DFT results

Cl at the Ru(0001)/β-Si₃N₄(0001) coincidence interface, one solute atom per 1.58 nm², with Si₃N₄ strained 2.6% and 2.6% to fit a 25:3 surface-cell match at 30° rotation by DFT (PBEsol) (remark: the same calculation in r2SCAN missed its lab check; an idealized interface, with no sites tried inside the Si3N4) → Rice-Wang change in the work of separation per solute atom (negative if embrittling) (solute on the Ru fracture surface) -3.43 eV
Bi in place of Pb at the head-to-tail 90° domain wall on (101) in tetragonal PbTiO3, charge +1, defect at (0, 0, 0) of the non-polar parent's cell, one defect per 89 Å² of wall by r²SCAN on r²SCAN+rVV10 geometries (remark: not checked against measurements; the periodic cell distorts the wall's potential step; uncorrected for its images' field, which can attract the wall) → binding energy to the wall (positive if they attract) 0.077 eV, size of its energy difference between the two domains 0.001 eV
gas-phase reaction HfCp(NH2)3 → HfCp(NH2)2 + NH2 by ωB97M-V//PBE0-D3(BJ) (remark: not checked against measurements) → bond dissociation enthalpy at 298 K 428.7 kJ/mol, Gibbs energy of reaction at 298 K and 1 bar 377 kJ/mol, Gibbs energy of reaction at 500 K and 1 bar 343 kJ/mol, Gibbs energy of reaction at 700 K and 1 bar 311 kJ/mol
a 6-atom Mo cluster on TiN(111), with a full layer of O in the places of the next N, lowest form found, unreacted with the surface by r²SCAN+rVV10 (remark: this method missed its lab check; the program warned about an electronic state; an idealized termination) → energy to detach one atom as an isolated adatom 1.41 eV